DFT results

aluminum diffusion along the Σ5 (210)[001] symmetric tilt grain boundary in fcc iridium
functional: r2SCAN
remark: this method missed its lab check
E_segr vs the solute in its ground-state site in bulk Ir (<0 = bound): -0.41 eV